Calculated properties

Within DD-PBE0 on HSE06 geometries, an interstitial Cu atom neighboring a Ca dopant on an Al site in α-Al2O3 (R-3c) (charge +2, spin 1, about C1 symmetry, nucleus: Ca with 6 O at 2.05 to 2.33 Å, part of the defect, 3.88 Å from the atom with the most spin) is found to have a quadrupole coupling eQVzz/h of ⁴³Ca of -4.48 MHz and a net spin on the atom (in its Voronoi cell) of 0.002 electrons.
A Ca dopant on an Al site neighboring a Ca dopant on an Al site in AlN (charge 0, spin 1, about C1 symmetry, nucleus: Ca with 4 N at 2.18 to 2.25 Å, part of the defect, 2.21 Å from the atom with the most spin) was studied in DD-PBE0 on HSE06 geometries, where its quadrupole coupling eQVzz/h of ⁴³Ca equals -3.31 MHz and its net spin on the atom (in its Voronoi cell) equals 0.046 electrons.
An O vacancy neighboring a Ca dopant on a Ga site in β-Ga2O3 (C2/m) (charge +2, spin 1/2, on the Ga site with 4 O at a mean 1.84 Å and the O site with 3 Ga at a mean 1.91 Å, about C1 symmetry, nucleus: Ca with 5 O at 2.10 to 2.71 Å, part of the defect, 2.34 Å from the atom with the most spin) was studied in PBEsol on HSE06 geometries, where its quadrupole coupling eQVzz/h of ⁴³Ca equals 3.34 MHz and its net spin on the atom (in its Voronoi cell) equals -0.003 electrons.